trigonal AgCuAl (No. 164); r2SCAN-L; volume per atom: 14.6 Å³ per atom
tetragonal Cs4TlCl5 (No. 79), uniaxial strain ε = -2.4% along [100]; N12-SX; calculated band gap Eg: 5.23 eV
monoclinic Sr2ZnCdO2Se2 (No. 8); HSE; calculated band gap Eg: 2.76 eV
cubic Ba2AlNbO6 (No. 225); GGA-PBEsol; Poisson's ratio from the Hill-averaged bulk and shear moduli: 0.252; longitudinal wave velocity of the polycrystalline aggregate: 6.932 km s⁻¹; polycrystalline transverse sound velocity: 3.994 km s⁻¹; θD from elastic constants: 567.7 K
BaLa2Fe (R3m); r²SCAN (remark: without LO-TO splitting); highest-frequency Γ mode without LO–TO splitting: 116 1/cm
Cd5HgS5Se (P3m1); GGA-PBEsol; G_Hill: 16.56 GPa; isotropic Young's modulus in the Voigt–Reuss–Hill (VRH) scheme: 45.44 GPa; elastic stiffness c11: 82.43 GPa; elastic stiffness c12: 50.42 GPa; elastic stiffness c13: 43.64 GPa
cubic WV2 (No. 227); DFT-LDA; electronic density of states near the Fermi level (within about 0.2 eV): 0.536 states/eV per atom
cubic TiRuFeGe (No. 216), uniaxial strain ∥ [001]: +3%, transverse dimensions constant; r²SCAN; calculated band gap Eg: 0.27 eV
tetragonal MgCd2HgSe4 (No. 121); DFT-LDA; E_f: -0.61 eV atom⁻¹
monoclinic Ba2CaCdC4O12 (No. 6); r²SCAN; low-frequency dielectric constant: 9.3
cubic GdPd2In (No. 225), (001) plane strained biaxially by +2%; PET-OMat-S (machine-learned potential); energy difference ΔE with respect to the unstrained lattice: 4.025 meV atom⁻¹; mean in-plane normal stress in the tension-positive convention: 1.615 GPa
ScCuSe2 (C2/m); r²SCAN; θD from elastic constants: 296.9 K
monoclinic Hg2SiGeTe2 (No. 6); DFT-LDA; electronic density of states near the Fermi level (within about 0.4 eV): 0.312 states/eV per atom; ω_max(Γ) of the simulation cell: 237.7 1/cm
tetragonal VTiCN (No. 109); r²SCAN; E_f: -1.20 eV atom⁻¹
BaRaPb2F8 (P4/mmm); GGA-PBEsol; longitudinal wave velocity of the polycrystalline aggregate: 3.767 km s⁻¹; polycrystalline transverse sound velocity: 1.846 km s⁻¹; θD from elastic constants: 232.9 K
PtS (P42/mmc), +1.5% shear strain between [001] and [100]; MGGAC; calculated lowest direct bandgap: 1.239 eV; vs measured: PtS (tetragonal, B17, P42/mmc): band gap = 0.64 eV (polycrystal, thermal gap, p-type)
tetragonal In4GaAl3P8 (No. 119); GGA-PBEsol (remark: doubtful); average ε∞: 9.907; average lattice thermal conductivity at 300 K: 29.93 W m⁻¹ K⁻¹; κph(300 K) perpendicular to the c axis: 30.83 W m⁻¹ K⁻¹; c-axis κ_lat at 300 K: 28.13 W m⁻¹ K⁻¹; average lattice thermal conductivity of the isotopically pure crystal at 300 K: 30.11 W m⁻¹ K⁻¹; n∞ (orientational average): 3.147
tetragonal ordered AlAs0.5Sb0.5 (No. 115), uniaxial strain ε = -1.5% along [110]; PET-MAD-S 1.6 (machine-learned potential); volume per atom: 26.0 Å³ per atom
tetragonal Sc4HfRu (No. 123); DFT-LDA; electronic density of states near the Fermi level (within about 0.2 eV): 1.073 states/eV per atom
rhombohedral ordered Sn0.3Si0.7 (No. 160); GFN1-xTB (tight binding); G_Hill: 27.36 GPa; isotropic Young's modulus in the Voigt–Reuss–Hill (VRH) scheme: 72.10 GPa; elastic stiffness c11: 99.50 GPa; elastic stiffness c12: 41.86 GPa; elastic stiffness c13: 45.76 GPa; elastic stiffness c33: 132.9 GPa
RbLi2BiBr6 (R-3); GGA-PBEsol; me*: 0.71 m_e
monoclinic InGaB2As3Sb (No. 8); HSEsol (remark: doubtful); calculated lowest direct bandgap: 0.336 eV
WGe2 (I4/mmm), +1.5% uniaxial strain along [100]; PET-OMAD-S (machine-learned potential); volume per atom: 15.0 Å³ per atom
B3 BeS, (111) plane strained biaxially by -1%; MACE-MPA-0 (machine-learned potential); volume per atom: 14.1 Å³ per atom